Simulation summary

| Formula | Symmetry | Case | Functional | Remark | Result |
|---|---|---|---|---|---|
| polar orthorhombic (Pca21) HfO2 with Y on 12.5% of the cation sites and compensating vacancies on 3.12% of the O sites | - | (111) film at 0% biaxial strain, one quasi-random Hf28Y4O62 cell, uniform polarization reversal through the tetragonal structure | r2SCAN+rVV10 | this method missed its lab check; the tetragonal structure is distorted; real films switch at far lower fields | intrinsic coercive field from the maximum slope of the switching path, forward 15.1 MV/cm; intrinsic coercive field from the maximum slope of the switching path, backward 8.5 MV/cm |
| (101)-oriented alpha-cristobalite SiO2 with 4.9 Q3 Si-OH surface sites per nm² | - | band of the O-H stretch of weakly hydrogen-bonded OH bonded to Si (one mode per cell) at the reacting site before the step O-HfCl3* + H2 → O-HfHCl2* + HCl (earlier: HfCl4 binds at O-H and loses Cl as HCl), simulation cell of 1.6 nm² | DFT-PBEsol | not checked against measurements; rough, from few k-points | total in-plane IR intensity per cell (both components added) 220 km/mol |
| the first transition state in the aqueous cleavage of the Si-Si bond of SiH(SiH3)2-SiH3 (a cluster model of silicon) by water | - | 6 further explicit waters, in pure water, associative path; at this point: Si-O forms and 2 H transfers | ωB97M-V/SMD//B3LYP-D4 | - | Si-Si Wiberg bond order (bond to the leaving group) 0.97; IAO charge on the central Si atom 0.23 e; IAO partial charge of the leaving silicon atom 0.37 e; WBI(Si–O, forming) 0.32 |
| F⁻-assisted hydrolysis of the Si–N bond in the silicon nitride cluster model SiF3-N(SiH3)2 in aqueous solution | - | plus 3 explicit H2O, etchant conc. 1 M, proceeding associatively | r2SCAN-D4/SMD//B3LYP-D4 | this method missed its lab check; another of the molecules may react from a side branch more easily; ωB97M-V's Si-N barriers are far below those from measured etch rates | Δ‡G at 25 °C (greatest increase from the reactants or any preceding local minimum) 55.1 kJ/mol |
| indium zinc oxide (amorphous, 5 In per 1 Zn) | - | O atom (bonded to 3 In and 1 Zn at 2.02 to 2.63 Å), melt-quench model no. 5, without defects | DFT (r2SCAN) | such values missed their lab check; a learned potential made the glass | NQCC C_Q for ¹⁷O 3.15 MHz; η (EFG) 0.64 |
| gas-phase ligand exchange Cu(P(CH3)3)(acac) + SiH3N(CH3)2 → Cu(N(CH3)2)(P(CH3)3) + SiH3OC(CH3)(CHC(CH3)(O)) | - | acac: acetylacetonate | ωB97X-D3(BJ) | - | activation entropy at 298 K and 1 bar relative to the separated reactants on the singlet surface -200.5 J/(mol K); zero-point energy of the singlet transition state relative to the separated reactants 6.3 kJ/mol |
| c-In2O3 | - | silver-for-indium substitution (AgIn), In site surrounded by 6 O atoms averaging 2.19 Å away, m_tot(q = +1) = 1 μB, m_tot(q = 0) = 0 μB, q = +1 not in its ground-state configuration | DD-r2SCAN + one-dimensional multiphonon theory with HSE06 coupling | the host also self-traps holes; such values missed their lab check badly, and real capture can be far faster | σp (direct multiphonon, 300 K, q = 0) 2.5e-16 cm² |
| rhombohedral BaO3Ti | - | phosphorus at an interstitial site (P_{i}) | hybrid DFT (HSE06) | a lower state may be missing; this method missed its lab check on levels | emission FWHM at 300 K for hole capture in charge state +2 0.78 eV |
| rutile O2Sn | P42/mnm | osmium-for-tin substitution (OsSn), charge +1, spin 3/2, about D2h symmetry, nucleus: Sn with 6 O at 2.05 to 2.11 Å, 3.21 Å from the atom with the most spin, mean of 2 alike | hybrid DFT (HSE06) | the isotropic part lacks core polarization | smallest-magnitude ¹¹⁹Sn A-tensor principal component -200 MHz; intermediate-magnitude principal value of the ¹¹⁹Sn hyperfine tensor -201 MHz; principal ¹¹⁹Sn hyperfine coupling constant of largest magnitude -220 MHz |
| initially clean monoclinic WO3(001) with 1.8 HCl per nm² adsorbed | - | removal of one surface atom as WO2Cl2(g), cell area 1.08 nm² | RPBE//r2SCAN+rVV10 | not checked against measurements; an upper bound | ΔE_removal at the most favorable site found, with any ligands drawn from the surface 1.21 eV |
| splitting of SiClN(CH3)2* into N(CH3)2* and SiCl* on the Mo5Si3(110) surface with silicon as the outermost layer | - | - | harmonic transition-state theory on rev-vdW-DF2 | this method missed its lab check on barriers | log10 k_fwd (s⁻¹) at 200 °C 2.2; log10 k_fwd (s⁻¹) at 300 °C 3.8; log10 k_fwd (s⁻¹) at 400 °C 5.0; base-10 logarithm of the per-site reverse rate constant in s⁻¹ at 300 °C and unit coverages 1.8 |
| shorted FeCAP made of (001)-oriented Pca21 HfO2 and (111)-oriented, carbon-terminated TaC electrodes | - | 8 cation planes thick, rock-salt TaC strained to fit the film, single domain, polarization counted from cubic fluorite | LDA on r2SCAN+rVV10 geometries | the same calculation in HSE06 missed its lab check; an electrode reconstructed; an interface reacted | φBn at the interface where P points from the film into the electrode 3.03 eV; hole Schottky barrier height with polarization pointing toward the interface 1.40 eV |
| β-Si3N4 | P63/m | Se on N's site, charge +2, spin 1/2, on the N site with 3 Si at a mean 1.73 Å, about C3h symmetry, nucleus: Si with 4 N at 1.72 to 1.78 Å, 3.39 Å from the atom with the most spin, mean of 6 alike | hybrid DFT (HSE06) | the isotropic part lacks core polarization | ²⁹Si HFC Axx (principal value of smallest magnitude) 5.45 MHz; intermediate-magnitude principal value of the ²⁹Si hyperfine tensor 6.66 MHz; largest-magnitude principal component of A(²⁹Si) 6.97 MHz |
| w-AlN | - | calcium-for-aluminum substitution paired with an aluminum vacancy (CaAl–VAl), total magnetization (μB): 0 for q = 0, 1 for q = -1 | HISS | a lower electronic state was found; such barriers missed their lab check, and real ones can be far lower | Marcus barrier for conduction-band electron capture by the 0 charge state 1.67 eV; Marcus barrier for hole capture in charge state -1 0.29 eV |
| N2H4* + I* → NH2NH* + HI* over Mo(110) at an I precoverage of 5.3 per nm² | - | A = 1.12 nm² | optB88-vdW//rev-vdW-DF2 | not checked against measurements; the layer rearranges into a higher form than its reference, and a lower one may exist | ΔE of reaction with adsorbates at infinite separation 0.80 eV |
| AlH2(CH3)* → AlH(CH3)* + H* on the Al-terminated NiAl(100) surface | - | - | rev-vdW-DF2 | this method missed its lab check | transition-state energy relative to the adsorbed reactant 0.38 eV; transition-state energy relative to the gas-phase reactant -2.38 eV |
| zinc-blende SiGe | F-43m | Ir on Si's site, an ordered alloy, charge -1, atom: Si with 4 Ge at 2.39 to 2.40 Å, 4.1 Å from the defect | HSE06 ΔSCF on r2SCAN geometries | such values missed their lab check; metastable, as the same atoms form a lower defect; the ground state's spin is unsure; one k-point can split like atoms by about 0.3 eV; the frozen core may make Si's shifts 10 to 20% too large | Si 2p BE shift vs. pristine crystal -0.46 eV |
| free-standing Hf0.5Zr0.5O2 slab (parent phase: tetragonal P42/nmc, orientation: (001), cation layers: 4) | - | hkl for a 3.6 × 3.6 × 5.2 Å cell, Hf/Zr planes alternating, 2 × (O → 2 F) per face per 26 Å² | r2SCAN+rVV10 | not checked against measurements; the film left that phase as it relaxed, and what it became depends on the search | excess stress per surface in the direction of the 5.06 Å cell edge (positive values tensile) -0.73 N/m; excess in-plane normal force per unit width per face perpendicular to the 5.06 Å cell edge (positive in tension) -6.21 N/m; abs. excess shear stress (per face, along the 5.06 Å cell axis) 0.24 N/m |
| O_i in the interfacial region of SiO2 on Si(111) | - | 2.9 Å from interface 1 on the a-SiO2 side, q = 0: 1 O + 1 Si neighbours, q = -2: 2 Si neighbours | hybrid DFT (HSE06) | one site in one model; a metastable level; this method missed its lab check; includes rebonding | ΔQ between the relaxed geometries of charge states 0 and -1 6.1 amu^½ Å |
| gaseous MoCl3(OEt) | - | name: trichloro(ethoxo)molybdenum | CCSD(T)//ωB97X-D3(BJ) | not checked against measurements | vertical ionisation energy (VIE) 8.20 eV; AIE 7.90 eV; vertical electron affinity EA_v 1.38 eV; adiabatic electron affinity (AEA) 2.41 eV; vertical detachment energy of the anion 3.19 eV |
| hexagonal GaN | - | boron-for-gallium substitution paired with a manganese-for-gallium substitution (BGa–MnGa), charge +2, Cs symmetry, atom: the defect's B, with 3 N as neighbours | DFT (r2SCAN) | - | largest wavenumber from the one-atom partial Hessian (rest of the lattice frozen) 806 cm^-1; ν̃_E (intermediate-stiffness axis, all other atoms fixed) 797 cm^-1; lowest principal Einstein frequency of the atom with the rest of the lattice held fixed 613 cm^-1 |
| an O vacancy in amorphous In-Si-Zn oxide (In:Si:Zn = 3:1:2) | - | mean over sites | hybrid DFT (HSE06) | a learned potential made the glass; probably too shallow; leaves out levels buried in the valence band, so may be too shallow; some of its traps are shallow in r2SCAN, and may ionise in a larger cell | filled Kohn-Sham defect level relative to the conduction band minimum, charge 0 -1.24 eV |
| rhombohedral AlLaO3 | R-3c | strontium-for-lanthanum substitution paired with hydrogen at an interstitial site (Sr_{La}–H_{i}), charge 0, atom: O with 1 H at 0.99 Å, 2 Al at 1.96 to 2.06 Å, 3 La at 2.56 to 2.96 Å and 1 Sr at 2.87 Å, 1.0 Å from the defect | DFT (r2SCAN) | - | ground-state q_Bader(O) -1.49 e; change in O Bader charge relative to the perfect crystal 0.06 e |
| bare Ag(111) surface | - | ordered monolayer of the thiol C11H25NS (R-SH → RS* + ½ H2, R = 11-aminoundecyl), grafting density 3.97 molecules/nm², 2 per simulation cell | rev-vdW-DF2 | not checked against measurements; without the metal adatoms that real thiolates bind | average reaction energy per adsorbate (uncoated surface and gas as reference, negative = favourable) -1.66 eV; areal reaction energy ΔE/A (uncoated surface and gas as reference, ΔE < 0 favorable) -6.6 eV/nm² |